PBEsol on HSE06 geometries gives Ba on Hf's site next to Nb on Hf's site in monoclinic HfO2 in P21/c (charge 0, spin 1/2, about C1 symmetry, nucleus: Ba with 8 O at 2.41 to 3.27 Å, part of the defect, 4.42 Å from the atom with the most spin) (remark: this charge is never the stable one) an e²qQ/h of ¹³⁷Ba of -113 MHz and a Voronoi atomic spin population ρ of 0.027 electrons.